Simulation summary

crystal, method, shortest adsorbate-to-substrate C–N bond distance [Å], shortest adsorbate-to-substrate H–Ta bond distance [Å]
TaHCp2(NH) adsorbed on N-terminated ε-TaN(10-11), rev-vdW-DF2, 1.48, 2.05